First-principles data

1. CsNaHg2I6 (R-3): r²SCAN+rVV10 convex hull distance ΔE_hull 74 meV atom⁻¹, cohesion energy 2.00 eV per atom, ρ_calc 4.44 g/cm3, E_form (SOC) -0.786 eV per atom